DFT results

## bilayer of α-In2Se3-type Al2Te3 (fourfold side up) on α-In2Se3-type Al2Te3 (fourfold side down) with its upper layer shifted 7/12 of the cell's long diagonal from AbBcA AbCcA stacking, sites lettered from the bottom, anions in capitals, AbBcA BcAaB is at 1/3
r²SCAN+rVV10 results
remark: not checked against measurements
energy relative to AbBcA BcAaB stacking: 18.64 meV per unit cell
interlayer spacing d (between the facing atomic planes): 3.651 Å